## amorphous SiO2 with 1.4 free OH per nm², ligand transfer O* + CH3COCl → O-CO(CH3)* + Cl*, which hands Cl to a top Si atom (originally bonded to 4 O), A = 1.45 nm² per surface cell
transition-state theory on HSE06-D3(BJ)//r2SCAN+rVV10 results
remark: not checked against measurements; a higher saddle may lie on the way; a lower path may exist; one patch of a glass that a learned potential made; the barrier may be largely the molecule's release from another site; the site is in a strained three-membered ring; the surface is metastable, as it has a lower form
log10 of the rate of crossing the barrier in s⁻¹ (from the gas at 1 Torr, per free site, 150 °C): -11.6
log10 of the rate of crossing the barrier in s⁻¹ (from the gas at 1 Torr, per free site, 250 °C): -9.4
log10 of the rate of crossing the barrier in s⁻¹ (from the gas at 1 Torr, per free site, 350 °C): -7.8
log10 of the rate constant of crossing the barrier in s⁻¹ (from the adsorbed state, 150 °C): -9.0
log10 of the rate constant of crossing the barrier in s⁻¹ (from the adsorbed state, 250 °C): -4.7
log10 of the rate constant of crossing the barrier in s⁻¹ (from the adsorbed state, 350 °C): -1.9